Computed values

We ran DFT-HSE06 on BiSe3Sr (space group No. 12) and found that its volume is 33.7 Å³/atom.
We ran DFT-HSE06 on CN2NbTa2 (space group No. 44) and found that its calculated VBM–CBM gap is 0.00 eV.
When Cu2FeCl4 (space group I-42m) is calculated with MACE-MPA-0 (machine-learned potential), the formation energy from the elements is -0.63 eV atom⁻¹.
When La2AlSi2 (space group Immm) is calculated with r2SCAN+SOC, the formation energy from the elements is -0.69 eV atom⁻¹.
We ran PET-OMat-S (machine-learned potential) on MnNa2SSnTe3 (space group No. 8) (remark: without LO-TO splitting) and found that its highest-frequency Γ mode without LO–TO splitting is 277 cm^-1.
We ran DFT-HSE06 on MgPb2SnTe4 (space group No. 160) (+2% biaxial strain in the (11-20) plane) and found that its lattice strain Δd/d_0 of the (11-20) planes is -1.709 %.
When AlB3Ga3N7 (space group No. 160) (at 4 GPa) is calculated with revTPSS, the calculated VBM–CBM gap is 2.61 eV.
We ran DFT-PBEsol on Cl6CrCsNa (space group No. 149) (remark: without LO-TO splitting) and found that its highest-frequency Γ mode without LO–TO splitting is 335 cm^-1.
When Ge2O12Y5 (space group No. 12) is calculated with MACE-MPA-0 (machine-learned potential), the formation energy from the elements is -3.07 eV atom⁻¹.
We ran PET-OMAD-S (machine-learned potential) on CsCl-type nickel monoaluminide (+4.5% shear strain between [001] and [110]) (remark: without LO-TO splitting) and found that its highest-frequency Γ mode without LO–TO splitting is 331 cm^-1.
When O6PbSn2Sr (space group No. 146) (+1.6% uniaxial strain along [0001]) is calculated with PBEsol+D3(BJ), the energy relative to the unstrained structure is 0.810 meV atom⁻¹ and the uniaxial stress (+ tensile, − compressive) is 1.275 GPa.
We ran DFT-HSE06 on SbTe2 (space group No. 12) and found that its formation energy from the elements is -0.04 eV atom⁻¹.